Simulation summary

r2SCAN meta-GGA run on 3C-SiC(001) covered by ScPt finished: interfacial energy σ = 1.24 J m⁻²